Simulation summary

Formula & System & Functional & Remark & Result \\
\hline
bare TiN(100) slab & reaction [C6H6N]* + Co(CO)3(NO) → [C6H6N]Co(CO)2(NO)* + CO at a full inhibitor layer of aniline (bound by aniline → C6H6N* + ½ H2; 4.5 per nm²), 1.78 nm² cell & rev-vdW-DF2//r²SCAN+rVV10 & not checked against measurements & energy of the adsorbed products relative to the separated reactants 2.38 eV; net reaction energy with reactants and products at infinite separation 2.39 eV \\
bare copper(111) & reaction [C6H6N]* + AlCl3 → Cl* + [C6H6N]AlCl2 at a full inhibitor layer of aniline (bound by aniline → C6H6N* + ½ H2; 5.4 per nm²), 1.48 nm² cell & rev-vdW-DF2//r²SCAN+rVV10 & not checked against measurements; a lower path may exist; a surface atom is drawn up, over an unknown barrier; an inhibitor lifts off the surface, over an unknown barrier; from a constrained structure, not a true saddle; includes a rearrangement of the surface & ΔE‡ relative to the separated reactants 1.84 eV; transition-state energy relative to the adsorbed state 2.51 eV \\
bare Mo(110) & reaction [C4H9S]* + InMe3 → Me* + [C4H9S]InMe2* (InMe3 = trimethylindium) at a full inhibitor layer of butanethiol (bound by BuSH → C4H9S* + ½ H2; 5.9 per nm²), less one molecule per cell,, 1.54 nm² cell, gas at 10 Pa & transition-state theory on rev-vdW-DF2//r²SCAN+rVV10 & not checked against measurements; from a constrained structure, not a true saddle; the top may be a constrained point on the way into the layer; with estimated vibrations & log10 of the surface reaction rate constant relative to the adsorbed state, k in s⁻¹, T = 250 °C 3.4 \\
a-HfO$_2$ slab with 6.7 surface OH per nm² & reaction OH* + BuSH → SBu* + H2O (BuSH = butanethiol), 1.19 nm² cell & r²SCAN+rVV10 & one patch of a glass that a learned potential made & Bader partial charge on the reacting Hf atom in the transition-state structure 2.70 e; Bader partial charge on the reacting H atom in the transition-state structure 0.40 e \\
bare ruthenium(0001) & reaction [C4H9O3Si]H* + RuO4 → [C4H9O3Si]RuO3(OH)* at a full inhibitor layer of butyltrihydroxysilane (bound by Si(nBu)(OH)3 → SiC4H11O3* + ½ H2; 5.1 per nm²), less one molecule per cell,, 1.57 nm² cell, gas at 10 Pa & transition-state theory on rev-vdW-DF2//r²SCAN+rVV10 & not checked against measurements; from a constrained structure, not a true saddle; other bonds change too; the adsorbed precursor is ionized, so this holds only at about one per cell; the reference layer relaxed to a lower form; the top may be a constrained point on the way into the layer; with estimated vibrations & log10 of the net rate per site in s⁻¹ at 150 °C, ignoring competing reactions 4.3; log10 of the net rate per site in s⁻¹ at 250 °C, ignoring competing reactions 4.3; log10 of the net rate per site in s⁻¹ at 350 °C, ignoring competing reactions 4.2 \\
a-SiO$_2$ slab with 4.1 surface OH per nm² & reaction O-H* + Ru(tmm)(CO)3 → O-Ru(CO)3(tmm·H)* (Ru(tmm)(CO)3 = tricarbonyl(trimethylenemethane)ruthenium) at a full inhibitor layer of octylphosphonic acid (bound by OctPO3H2 + OH* → PC8H18O3* + H2O; 4.1 per nm²), less one molecule per cell,, 1.45 nm² cell & r²SCAN+rVV10 & not checked against measurements; an unconfirmed saddle; one patch of a glass that a learned potential made; the reference layer relaxed to a lower form; the slab has a lower form & ΔE‡ relative to the separated reactants 1.42 eV; transition-state energy relative to the adsorbed state 1.98 eV; ΔE‡ shift of the TS level by the inhibitor (inhibited − uninhibited, best site on each) 1.26 eV \\
model Ru native oxide: disordered RuO$_2$ overlayer on Ru(0001), 3.8 OH per nm² & reaction RuCpEt(CO)2 → Ru(C5H5)Et(CO)* + CO* (RuCpEt(CO)2 = dicarbonyl(cyclopentadienyl)(ethyl)ruthenium), 1.57 nm² cell & r²SCAN+rVV10 & not checked against measurements; one patch of a glass that a learned potential made & energy of the adsorbed products relative to the separated reactants -0.72 eV \\
W(110)-(2×1)-O (0.5 ML, threefold hollow sites) & reaction HfCl4 → HfCl3* + Cl* at a full inhibitor layer of (dimethylamino)trimethylsilane (bound by SiMe3(NMe2) → SiC3H9* + C2H6N*; 1.2 per nm²), less one molecule per cell,, 1.70 nm² cell, gas at 10 Pa & transition-state theory on rev-vdW-DF2//r²SCAN+rVV10 & not checked against measurements; with estimated vibrations & Arrhenius activation energy at 250 °C, relative to the adsorbed state 0.10 eV; log10 of the surface reaction rate constant relative to the adsorbed state, k in s⁻¹, T = 250 °C 12.1; log10 of the back-reaction rate constant in s⁻¹ at 250 °C 12.1; log10(r$_{fwd}$ / s⁻¹) per site at 250 °C, reverse reaction neglected 4.1 \\
wurtzite-type CoO(0001) surface with a bridging OH coverage of 5.7 nm⁻² (model of the native oxide of Co) & HfCl4 adsorbed on a full inhibitor layer of 3-hexyne (bound by hexyne + H* → C6H11*; 2.8 per nm²), less one molecule per cell,, 1.40 nm² cell & r²SCAN+rVV10 & - & shortest distance from the molecule's Cl to the surface's Co 2.33 Å; shortest distance from the molecule's Hf to the surface's O 2.07 Å; height of the precursor Hf atom above the topmost heavy atom of the undisturbed layer -1.8 Å; total Bader charge of the adsorbed molecule -0.14 e \\
hydroxylated h-La$_2$O$_3$(0001) with 10.0 OH nm⁻² & tetrakis(dimethylamido)hafnium adsorbed on a full inhibitor layer of aniline (bound by aniline + OH* → C6H6N* + H2O; 3.3 per nm²), less one molecule per cell,, 1.20 nm² cell & r²SCAN+rVV10 & not checked against measurements; the slab has a lower form; the surface has many forms, and lower ones may exist & molecular adsorption energy (negative if bound) -0.92 eV \\
bare platinum(111) & reaction [C2H3O2]* + Ru(tmm)(CO)3 → [C2H3O2]Ru(tmm)(CO)2* + CO (Ru(tmm)(CO)3 = tricarbonyl(trimethylenemethane)ruthenium) at a full inhibitor layer of acetic acid (bound by AcOH → C2H3O2* + ½ H2; 7.2 per nm²), less one molecule per cell,, 1.67 nm² cell & r²SCAN+rVV10 & an unconfirmed saddle & Bader partial charge on the reacting O atom in the transition-state structure -1.23 e; Bader partial charge on the reacting Ru atom in the transition-state structure 0.90 e; Bader partial charge on the reacting C atom in the transition-state structure 1.16 e \\
amorphous Si3N4 with 4.3 NH2 and 4.3 NH per nm², carrying the product of CoCp(CO)2 → Co(C5H5)(CO)* + CO & reaction Co(C5H5)(CO)* + H2 → Co(C5H5)(CO)(H2) (which leaves the surface, with the co-reactant's H-H bond parted), 1.16 nm² cell, gas at 10 Pa & transition-state theory on r²SCAN+rVV10 & not checked against measurements; a lower path may exist; a spin crossing wasn't calculated; a structure isn't fully relaxed; its edge-sharing tetrahedra may be unusually reactive; its electronic state is in doubt; one patch of a glass that a learned potential made; the precursor's own reaction is doubtful; the slab has a lower form & Arrhenius activation energy at 250 °C, relative to the adsorbed state 0.95 eV; log10 of the prefactor of the reaction from the adsorbed state in s⁻¹ at 250 °C 12.8; log10 of the surface reaction rate constant relative to the adsorbed state, k in s⁻¹, T = 250 °C 3.7; log10 of the back-reaction rate constant in s⁻¹ at 250 °C 3.5; base-10 logarithm of the reactive sticking coefficient, 250 °C -9.6 \\